{"formula": "an isolated pair of neutral Ag and Ta atoms", "case": "lowest electronic state found, classical scattering by the repulsive part of the potential, by centre-of-mass energy", "xc": "scalar-relativistic r²SCAN", "remark": "not checked against measurements", "momentum transfer cross-section σmt at a collision energy of 100 eV [Å²]": 5.06, "momentum transfer cross-section σmt at a collision energy of 300 eV [Å²]": 3.33, "momentum transfer cross-section σmt at a collision energy of 1000 eV [Å²]": 1.97, "momentum transfer cross-section σmt at a collision energy of 3000 eV [Å²]": 1.12}
{"formula": "the reaction SiBr* + H* → HBr* + Si* on Si/Ti-terminated C54-TiSi2(131) (axes a < b < c)", "xc": "rev-vdW-DF2", "remark": "the saddle is mainly another motion than the bond's breaking", "r(Si···Br) of the scissile bond in the transition structure [Å]": 3.71, "length of the forming Br-H bond in the transition state [Å]": 1.49, "modulus of the imaginary harmonic frequency of the transition structure on a rigid slab [1/cm]": 240, "net Bader charge of the adsorbate at the transition state [e]": -0.27, "zero-point vibrational energy correction to the forward reaction barrier [eV]": -0.03}
{"formula": "gas-phase dissociation Cl2 → Cl + Cl", "case": "parent molecule: chlorine", "xc": "ωB97M-V//ωB97X-D3(BJ)", "remark": "not checked against measurements", "bond cleavage energy at 0 K [eV]": 2.50}
{"formula": "gas-phase reaction [SrI2]2 → 2 SrI2", "xc": "a collision-limit estimate on PBE0-D3(BJ)", "remark": "not checked against measurements", "upper-limit estimate of log10(k∞ / s⁻¹) at T = 200 °C": -4.6, "upper-limit estimate of log10(k∞ / s⁻¹) at T = 300 °C": -0.5, "upper-limit estimate of log10(k∞ / s⁻¹) at T = 400 °C": 2.3}
{"formula": "indium gallium zinc oxide (InGaZnO₄)", "sg": "P2/m, monoclinic", "case": "Se_O, ordered-cation model, ground-state structure for each q", "xc": "DD-r²SCAN", "remark": "not checked against measurements", "Ω_rel at q = 0 [Å^3]": 18.2, "slope of the defect formation energy versus biaxial strain in the (001) plane (tensile positive) for charge state 0 [meV/%]": -17, "∂E_form/∂ε for [100] uniaxial loading with free lateral relaxation, tensile strain positive, charge 0 [meV/%]": -9}
{"formula": "Et2S adsorbed on α-cristobalite SiO2(101) with 4.9 single silanols per nm²", "case": "adsorbed as the whole molecule, 0.61 per square nanometre", "xc": "r²SCAN+rVV10", "length of the shortest O-H···S H-bond, measured from the surface H atom to the acceptor [Å]": 2.11}
{"formula": "gas-phase reaction TiCp(OMe)3 + H2O → Ti(OH)(OMe)3 + CpH", "xc": "CCSD(T)//PBE0-D3(BJ)", "remark": "not checked against measurements", "heat of reaction at 298 K (ΔH, negative if exothermic) [kJ mol⁻¹]": 18.3}
{"formula": "Y on Si's site in a stack of amorphous SiO2 between Ru(0001) electrodes with 1.1 more O per nm²", "case": "2.6 Å from the electrode's outer plane at interface 1, at a site bonded to 4 O, 10.5×10¹³ per cm²", "xc": "LAK", "remark": "one site in one model; far spins add noise; not checked against measurements", "formation energy at the electrode's Fermi level (against hcp Y and Si) [eV]": -1.45}